{"formula": "reaction Co(Me-amd)2(g) → Co(s) + 2 CH3CN(g) + C2H4(g) + 2 HCN(g) + 3 H2(g)", "case": "Me-amd: N,N'-dimethylacetamidinate", "xc": "RPBE//rev-vdW-DF2", "remark": "this method missed its lab check, putting depositions too far uphill", "ΔEel for the reaction [eV]": 3.56, "Gibbs free energy of reaction at 200 °C and 1 bar partial pressure of each gas [eV]": -2.07, "Gibbs free energy of reaction at 300 °C and 1 bar partial pressure of each gas [eV]": -3.03, "Gibbs free energy of reaction at 400 °C and 1 bar partial pressure of each gas [eV]": -4.00}
{"formula": "splitting of RhCl(CO)* into RhCl* and CO* on the (111) face of rhodium with preadsorbed iodine at 4.0 × 10¹⁴ cm⁻²", "case": "1.01 nm² of surface per periodic cell", "xc": "harmonic transition-state theory on RPBE//rev-vdW-DF2", "remark": "the barrier may be too high, as the path starts above the reactants' lowest state; the saddle has no imaginary mode on a rigid slab", "decadic logarithm of the forward rate coefficient in s⁻¹ at 200 °C": 5.0, "decadic logarithm of the forward rate coefficient in s⁻¹ at 300 °C": 6.3, "decadic logarithm of the forward rate coefficient in s⁻¹ at 400 °C": 7.2, "log10 of the site-normalized backward rate constant in s⁻¹ at unit coverages, 300 °C": 7.6}
{"formula": "silicon (Si)", "case": "Ga-Fe pair (Ga_Si–Fe_i), charge 0, spin 3/2, about C3v symmetry, nucleus: Si with 3 Si at 2.35 to 2.39 Å, 1 Ga at 2.44 Å and 1 Fe at 2.69 Å, 2.69 Å from the atom with the most spin, mean of 3 alike", "xc": "DD-PBE0 on HSE06 geometries", "spin-up minus spin-down electron count in the atom's Voronoi cell [electrons]": 0.031}
{"formula": "gaseous In(NMe2)⁻", "case": "doublet, anion of: (dimethylamido)indium", "xc": "ωB97X-D3(BJ)", "remark": "more diffuse functions might bind the anion more", "In–N distance [Å]": 2.142}